DFT results

Calculations on aluminium nitride (-1.6% (10-10) biaxial strain) with r²SCAN+D3(BJ) yield a static dielectric constant κ of 7.9. Experimentally, unstrained AlN (P63mc) has a static permittivity of 9.1 (zero frequency).
Calculations on 4H-zinc(II) sulfide (P6$_{3}$mc) (+2.4% (0001) biaxial strain) with DFT-PBE yield a static dielectric constant κ of 9.9. In the lab, unstrained ZnS (phase not stated) shows a static permittivity of 8.7 (polycrystal, 298 K, DC).
Calculations on HfSiC$_{2}$ (P6$_{3}$mc) (+0.8% (0001) biaxial strain) with DFT-PBEsol (remark: doubtful) yield a static dielectric constant κ of 19.1.
With DFT-PBEsol, we obtain for SnSi$_{3}$O$_{8}$ (P2/m) a static dielectric constant κ of 11.7.
Calculations on orthorhombic magnesium germanium nitride with DFT-PBEsol yield a static dielectric constant κ of 9.2.
With DFT-r2SCAN, we obtain for PbSb2O6 (P-31m) (+1.6% biaxial strain in the (10-10) plane) a static dielectric constant κ of 18.6.
With DFT-PBEsol, we obtain for zinc-blende cadmium(II) sulfide (F-43m) (-1.5% (110) biaxial strain, out-of-plane dimension fixed) (remark: doubtful) a static dielectric constant κ of 9.5. As measured, unstrained CdS (P63mc) has a static permittivity of 9.3.
Calculations on Sc$_{4}$InAlN$_{6}$ (C2/m) (-1% strain applied along the [001] axis) with DFT-PBE (remark: doubtful) yield a static dielectric constant κ of 49.9.